{"compound": "LaYN2", "space_group": "P-1", "method": "WC", "energy relative to the C2/m ordering [meV per atom]": 5.957}